Computed values

rev-vdW-DF2 run on reaction Ti(CH3CH(CH3)O)* + H* → Ti* + CH3CH(CH3)OH* on Al-terminated Al3Ti(110) (remark: this method puts whole depositions too far uphill) finished: reaction energy with each species adsorbed separately = 1.53 eV
LAK on r2SCAN geometries run on non-crystalline In–Ga–Zn oxide with [In]:[Ga]:[Zn] = 3:1:1, O atom (bonded to 1 In, 1 Ga and 2 Zn at 1.89 to 2.23 Å), undefected host, quenched structure no. 3 (remark: such values missed their lab check; a learned potential made the glass) finished: ¹⁷O quadrupole coupling C_Q (eQV_zz/h) = -1.94 MHz
r2SCAN+rVV10 run on P21/c monoclinic phase of Hf0.5Zr0.5O2 with Y dopants on 12.5% of cation sites and Nb co-dopants on 12.5%, zero stress, one Hf12Zr12Y4Nb4O64 special quasirandom structure (SQS) finished: effective coordination number of Y = 6.7, average first-shell bond length of Y = 2.246 Å, effective coordination number of Hf = 6.7, average first-shell bond length of Hf = 2.131 Å, effective coordination number of Zr = 6.7, average first-shell bond length of Zr = 2.140 Å
PBEsol on rescaled r2SCAN geometries run on tantalum carbide (Fm-3m), V_Ta–B complex, B coordinated by 3 C (remark: not checked against measurements) finished: interstitial B–vacancy binding energy without zero-point correction (positive = attractive) = 3.39 eV, trapping energy of interstitial boron at the vacancy (positive if trapping is favourable, including r2SCAN zero-point energy) = 3.40 eV
PBEsol run on Mg/Si co-substituted wurtzite GaN with cation-site fractions of 16.7% Mg and 16.7% Si, (0001) thin film under +2% biaxial strain, one quasirandom Ga32Mg8Si8N48 supercell, monodomain state (remark: not checked against measurements) finished: piezoelectric stress constant e33 = 1.21 C/m2, piezoelectric stress constant e31 = -0.27 C/m2, piezoelectric stress constant e15 = -0.18 C/m2, effective thin-film piezoelectric coefficient e31,f = -0.63 C/m2
r2SCAN run on non-crystalline In–Ga–Zn oxide with [In]:[Ga]:[Zn] = 4:2:3, O atom (bonded to 3 In and 1 Zn; 3.01 Å from the defect) at an O vacancy holding one H (charge -1; as H on metal; the missing O was bonded to 1 In, 1 Ga and 2 Zn; nearest metals In at 1.4 Å, In at 2.1 Å, In at 2.1 Å, Zn at 3.0 Å and Ga at 3.4 Å) (remark: not checked against measurements; a learned potential made the glass; metals trap two of the electrons, and in HSE06 such forms are almost never as stable as charge +1; without the cell's charged background, about 0.2 eV higher per unit of positive charge; with the core hole its sign may differ) finished: O 1s XPS binding energy shift (initial-state approximation) referenced to the mean of all O sites in the defect-free film = -0.61 eV, initial-state O 1s core-level binding energy shift relative to the same atom in the defect-free structure = -0.46 eV
transition-state theory on r2SCAN on r2SCAN+rVV10 geometries run on ordinary-density a-SiO2 constructed with a bond-switching algorithm, one He atom (remark: the same calculation in r2SCAN+rVV10 missed its lab check on average over such films; the glass is a bond-switching model; uncertain by an order of magnitude or more; this model of silica is too open, and so too permeable) finished: 5-cell median of log₁₀ permeability at 25 °C in the dilute limit, with permeability in mol·m/(m²·s·Pa) = -15.7, 5-cell median of log₁₀ permeability at 200 °C in the dilute limit, with permeability in mol·m/(m²·s·Pa) = -14.7, 5-cell median of log₁₀ permeability at 400 °C in the dilute limit, with permeability in mol·m/(m²·s·Pa) = -14.2, 5-cell median of log₁₀ permeability at 900 °C in the dilute limit, with permeability in mol·m/(m²·s·Pa) = -13.6
HSE06 + Boltzmann transport with a constant relaxation time run on fluorite-type niobium dihydride (Fm-3m), cell and coordinates from the r²SCAN meta-GGA (remark: the same calculation in r2SCAN missed its lab check on Hall coefficients for a constant mean free path) finished: low-field Hall coefficient R0 at T = 295 K = -1.59 ×10⁻¹⁰ m³/C
rev-vdW-DF2 run on clean Cu(100), ordered monolayer of the sulfonic acid C18H38O3S (R-SO3H → RSO3* + ½ H2, R = octadecyl), 1-molecule cell, 3.94 molecules/nm² (remark: not checked against measurements) finished: average reaction energy per adsorbate (uncoated surface and gas as reference, negative = favourable) = -2.76 eV, reaction energy per unit area relative to the uncoated surface and gas-phase molecules (negative = favorable) = -10.9 eV/nm², substrate workfunction (WF) before SAM deposition = 4.86 eV
r2SCAN run on amorphous In-Ga-Zn oxide (In:Ga:Zn = 1:3:6), O atom (bonded to 1 Ga and 2 Zn; 2.88 Å from the defect) at interstitial H (charge +1; as a hydroxyl; nearest metals Ga at 2.4 Å, Zn at 2.4 Å, Zn at 2.6 Å, Ga at 3.2 Å and Zn at 3.4 Å) (remark: not checked against measurements; a learned potential made the glass; without the cell's charged background, about 0.2 eV higher per unit of positive charge; with the core hole its sign may differ) finished: O 1s XPS binding energy shift (initial-state approximation) referenced to the mean of all O sites in the defect-free film = -0.01 eV, initial-state O 1s core-level binding energy shift relative to the same atom in the defect-free structure = -0.06 eV
HSE06-D3(BJ)//r2SCAN+rVV10 with a ωB97M-V cluster correction run on β-Si3N4(0001) with 6.0 NH2 and 6.0 NH per nm², etch step (*N)2(*NH)SiBr + HF(g) → (*N)2SiBrF···*NH2 (HF adding across the Si-N back bond (to *NH)), 1.50 nm² cell (remark: r2SCAN+rVV10 missed its lab check on barriers; a higher saddle may lie on the way; other bonds change too; the product isn't quite the equation's) finished: Ea,rev = 1.77 eV
r2SCAN run on B-doped wurtzite Al0.75Sc0.25N with B on 8.33% of cation sites, (0001) growth plane, +3% biaxial strain, disorder represented by a single quasi-random Al32Sc12B4N48 supercell (remark: the same calculation in r2SCAN+rVV10 missed its lab check) finished: electromechanical coupling coefficient k_t² = 29.2 %